Computed values

HSE predicts that HfV₃P₂ [I4mm] has a density of electronic states g(E) within roughly 0.2 eV on either side of the Fermi level of 0.473 states/eV per atom.

optB86b-vdW gives LaScSe₂ [R3m] a density of electronic states g(E) within roughly 0.2 eV on either side of the Fermi level of 0.451 states/eV per atom and an average Fermi velocity of 3.121 10⁵ m/s.

GGA-PBEsol gives ε-dititanium nitride [P4₂/mnm] (+1.5% axial strain along [110] at fixed cross-section) a density of electronic states g(E) within roughly 0.2 eV on either side of the Fermi level of 0.490 states/eV per atom, an E(ε) − E(0) of 3.546 meV per atom and an axial stress under uniaxial loading (tensile positive) of 6.109 GPa.

r²SCAN gives Cu₂Ta₃ [P-3m1] a density of electronic states g(E) within roughly 0.2 eV on either side of the Fermi level of 0.639 states/eV per atom.